Calculated properties

- BAs (R3m): HSE06+D3 formation enthalpy -0.14 eV per atom
- AcNbO4 (P21/c): r2SCAN+rVV10 formation enthalpy -3.39 eV per atom
- Ta2Mo3Te10 (C2/m, #12): r2SCAN+D4 formation enthalpy -0.34 eV per atom
- KTmZrSe4 (P-1, #2): r2SCAN+rVV10 formation enthalpy -1.84 eV per atom
- CdIn3GeN5 (C2221, #20): DFT (r2SCAN) formation enthalpy -0.08 eV per atom
- KCoMnTe2 (Cc, #9): DFT (r2SCAN) formation enthalpy -0.61 eV per atom
- BeCdZn2P8 (C2, #5): r2SCAN+rVV10 formation enthalpy -0.27 eV per atom
- Zn4GeTe5 (I-4): r2SCAN+rVV10 formation enthalpy -0.34 eV per atom
- YMn7Co16Al8 (Fm-3m, #225): DFT (r2SCAN) formation enthalpy -0.30 eV per atom
- Ba3AgPb3 (C2/m): DFT (r2SCAN) formation enthalpy -0.66 eV per atom
- Ba2SrLa2Cu2Ti3O15 (Pma2, #28): r2SCAN+U formation enthalpy -2.99 eV per atom
- LiSbS2 (C2/m, #12): r2SCAN+D4 formation enthalpy -0.79 eV per atom
- MgPdO3 (R-3, #148): r2SCAN+rVV10 formation enthalpy -1.55 eV per atom
- Sc4Ir6Al17 (P1, #1), non-spin-polarized: DFT (r2SCAN) formation enthalpy -0.82 eV per atom
- Ti8Hg6N5 (P-3m1, #164): DFT (r2SCAN) formation enthalpy -1.10 eV per atom
- CsNbN2 (I-42d, #122): r2SCAN+rVV10 formation enthalpy -1.06 eV per atom